Simulation summary

Q: What does HSE give for V_O defect in the interface region of a-HfO$_{2}$ on a-InGaZnO$_{4}$ (a-InGaZnO$_{4}$ side of interface 1, d = 6.3 Å) (remark: one site in one model; one charge is only metastable; the glass itself may hold the carrier; a nearby site is lower; a lower state of another sort isn't counted; a lower structure may be missing; this method missed its lab check)?
A: The transition level above valence band of amorphous InGaZnO4 (+2/+1) is 3.21 eV.

Q: What does ωB97M-V//ωB97X-D3(BJ) give for the gas-phase dissociative electron attachment e⁻ + WI5 → WI4 + I⁻ (remark: not checked against measurements)?
A: The thermochemical threshold energy at 0 K is -1.99 eV.